DFT results

Within RPBE//rev-vdW-DF2, the reaction SiF3CH3* → CH3* + SiF3* on Mo(110) (remark: not checked against measurements) is found to have a reaction energy with each species adsorbed separately of -0.59 eV. CH3C(C)C(CH2)CH3* → CH3C(C)C(CH)CH3* + H* on Ru(0001) was studied in r2SCAN+rVV10//rev-vdW-DF2 (remark: not checked against measurements), where its reaction energy with each species adsorbed separately equals -0.62 eV. the reaction Mo(C6H6)2* → Mo(cyclo[CCHCHCHCHCH])(C6H6)* + H* on Si-terminated hexagonal MoSi2(10-11) was studied in optB88-vdW//rev-vdW-DF2 (remark: this method puts whole depositions too far uphill), where its reaction energy with each species adsorbed separately equals -1.55 eV. the elementary step Co(CH3N(CH2)CH2CH2N(CH3)CH3)_ad → Co_ad + CH3N(CH2)CH2CH2N(CH3)CH3_ad on silicon-terminated CoSi2(111) was studied in rev-vdW-DF2 (remark: this method puts whole depositions too far uphill), where its reaction energy with each species adsorbed separately equals 0.30 eV.